[DFT-r2SCAN] a Ga vacancy with added 3 H near the interface of Al2O3 on GaN(0001), 3.4 Å into the GaN from interface 1, the Ga face, (0001), of GaN against Al2O3 (remark: one site in one model; one charge is only metastable; includes a wider rearrangement of the stack; the same calculation in HSE06 missed its lab check): transition level above valence band of GaN (+2/0) = -0.14 eV, transition level above valence band of GaN (+1/0) = -0.14 eV